Simulation summary

formula, space group, system, method, remark, result, observed
CoBiSe, #31, in the CoBiTe lattice, HSEsol, -, computed bandgap energy 0.0 eV, -
Sc3O, R-3c, -, SevenNet-0 (machine-learned potential), -, C44 18.26 GPa; VRH Poisson's ratio 0.409; aggregate compressional wave velocity V_P 6.327 km/s; transverse acoustic velocity v_T in polycrystalline form 2.483 km/s; θ_D^el 319.5 K, -
antifluorite Na2S, #225, -, DFT-r2SCAN, -, mass per unit volume 1.882 g/cm3; mean nearest-neighbour distance 2.817 Å; a-axis length 6.506 Å; mean distance d_avg of the 4 nearest atoms from the Na site 2.817 Å, "density 1.9 g/cm³, a = 6.539 Å (antifluorite)"
Pb2AlNbO6, Fm-3m, -, SevenNet-0 (machine-learned potential), -, aggregate compressional wave velocity V_P 5.659 km/s; transverse acoustic velocity v_T in polycrystalline form 3.019 km/s; θ_D^el 432.3 K, -
Ca2La2CuAgP4, Cm, -, DFT-r2SCAN, -, formation enthalpy -1.2 eV/atom, -
Nb2Mo2CN2, #44, -, SG4, -, density of electronic states g(E) within roughly 0.2 eV on either side of the Fermi level 0.423 states/eV per atom, -
CoNi3Cu8, #164, -, PET-OMat-S (machine-learned potential), -, formation enthalpy 0.0 eV/atom, -
GaAlTe2, #62, -, DFT-r2SCAN, -, mean atomic volume 30 Å3/atom, -
SrBi2O4, #12, "(100) plane strained biaxially by +1.5%, remaining dimensions unchanged", PET-OMAD-S+D3(BJ) (machine-learned potential), -, softest optical mode frequency at q = 0 (negative if unstable) 43.03 cm⁻¹, -
Ni2Ag2SnSb, P4mm, on the lattice of Ag2Au2SnSb, DFT-HSE06, without LO-TO splitting, highest-frequency Γ mode without LO–TO splitting 158 cm⁻¹, -
LaTiO, #129, -, DFT-HSE06, -, softest optical mode frequency at q = 0 (negative if unstable) 95.38 cm⁻¹, -
Ti2VAu, #123, -, DFT-r2SCAN, -, bulk resistivity at room temperature 29 μΩ-cm, -
CaZn3Se4, #215, -, PET-MAD-S 1.6 (machine-learned potential), -, average lattice thermal conductivity at 300 K 4.686 W/(m·K); lattice thermal conductivity (κ_xx + κ_yy + κ_zz)/3 at 300 K with one isotope per element 4.812 W/(m·K), -
Ag2SbAlS4, #82, -, DFT-r2SCAN, -, formation enthalpy -0.5 eV/atom, -
Pb2SnF8, #12, -, DFT-PBEsol, -, static ε_r 14, -
MgHfCu4, F-43m, -, DFT-HSE06, -, computed bandgap energy 0.0 eV, -